Si2(ads) → 2 Si(ads) on Mo(321); RPBE//rev-vdW-DF2 (remark: an adsorbate's atoms are at most weakly bonded to each other); activation barrier from the adsorbed reactant 0.36 eV
dissociation step *IrH(PF3) → *IrH + *PF3 on the (111) facet of Ir; optB88-vdW//rev-vdW-DF2 (remark: the same calculation in rev-vdW-DF2 missed its lab check; an earlier saddle may be higher); activation barrier from the adsorbed reactant 0.72 eV
CH3C* → CH2C* + H* on the Si-terminated Mo5Si3(110) surface; RPBE//rev-vdW-DF2; activation barrier from the adsorbed reactant 0.62 eV
CH3NH2(a) → CH3NH(a) + H(a) on HfN(100)-Hf/N; rev-vdW-DF2 (remark: this method missed its lab check; the program warned about an electronic state; the barrier may be too low, as DFT didn't follow the whole path); activation barrier from the adsorbed reactant 1.07 eV; energy of the transition state relative to the gas-phase reactant -0.14 eV